| formula | symmetry | system | theory | remark | result |
|---|---|---|---|---|---|
| trigonal Ba3Y2MoO9 | P-3m1 | neutral vacant oxygen site (Va_O) (6-fold site), 30-atom cell | DFT-r2SCAN | doubtful | net spin moment of the cell 2 μB; largest spin moment on one atom 0.422 μB |
| FeSi-type CoSi | - | silver on the silicon site (Ag_Si), 1 in 16 | GAM | doubtful: the moment doesn't fit the electron count, so bands are partly filled on this k-mesh | net spin moment of the cell 2.262 μB; largest spin moment on one atom 0.306 μB |
| rock-salt MgSe | - | tantalum on the magnesium site (Ta_Mg), 1 in 27 | DFT-PBEsol | doubtful: the moment doesn't fit the electron count, so bands are partly filled on this k-mesh | net spin moment of the cell 2.75 μB; largest spin moment on one atom 1.445 μB |
| monoclinic In2B5N7 | Cm | cadmium on the indium site (Cd_In) (site 2 of 2), 16.7% Cd | DFT (LDA) | doubtful | net spin moment of the cell 0.333 μB; largest spin moment on one atom 0.053 μB |
| trigonal Ti2Sn3S6Se4 | P3m1 | neutral vacant sulfur site (Va_S) (site 2 of 6), 45-atom cell | DFT-r2SCAN | doubtful | net spin moment of the cell 2 μB |
| tetragonal Ni5GeS2 | I4/mmm | bromine on the sulfur site (Br_S), 1 in 8 | DFT-HSE06 | doubtful | net spin moment of the cell 0.024 μB |
| rhombohedral BaLa2RuO6 | R-3 | neutral vacant lanthanum site (Va_La), 40-atom cell | r2SCAN+rVV10 | - | net spin moment of the cell 11 μB; largest spin moment on one atom 1.837 μB |
| cubic ScCo4Al | F-43m | - | DFT-PBEsol | - | net spin moment of the cell 12.53 μB; largest spin moment on one atom 0.885 μB |
| Ruddlesden–Popper Sr3Ti2O7 | - | hydrogen on the oxygen site (H_O) (site 2 of 3), 1 in 14 | r2SCAN-L | doubtful: the moment doesn't fit the electron count, so bands are partly filled on this k-mesh | net spin moment of the cell 0.750 μB; largest spin moment on one atom 0.194 μB |
| RbInW2O8 | P-3m1 | P substituting for O (1-fold site), 12.5% P | DFT-PBEsol | - | net spin moment of the cell 1 μB; largest spin moment on one atom 0.406 μB |
| VAl2Cl8 | C2/c | neutral Cl-on-V antisite, 44-atom cell | DFT-r2SCAN | - | net spin moment of the cell 8 μB; largest spin moment on one atom 2.423 μB |
| tetragonal Ag5InF8 | I-4 | neutral oxygen interstitial (O_i), 28-atom cell | DFT-PBEsol | - | net spin moment of the cell 2.07 μB; largest spin moment on one atom 0.711 μB |
| rhombohedral BaTiO3 | R3m | Ru substituting for Ti, 1 in 9 | r2SCAN+D3(BJ)-ATM | - | net spin moment of the cell 2 μB; largest spin moment on one atom 1.227 μB |
| monoclinic RaMn2O3 | C2/m | iron on the manganese site (Fe_Mn), 1 in 12 | DFT (LDA) | - | net spin moment of the cell 0.930 μB; largest spin moment on one atom 4.100 μB |
| In7P6Sb | R3m | neutral P vacancy (site 2 of 6), 42-atom cell | DFT-PBEsol | doubtful | net spin moment of the cell 0.064 μB; largest spin moment on one atom 0.007 μB |
| Fr2TaSCl5 | I4mm | neutral Cl interstitial, 36-atom cell | mTASK | - | net spin moment of the cell 1 μB; largest spin moment on one atom 0.572 μB |